Calculated properties

Hf2SiGeO8 (Cmmm), 1 + 1 superlattice
functional: PBEsol
average nearest-neighbor distance around Ge (CN = 6): 1.939 angstrom

SnGeO4 (Cmmm), 1 + 1 superlattice
functional: PBEsol
average nearest-neighbor distance around Ge (CN = 6): 1.927 angstrom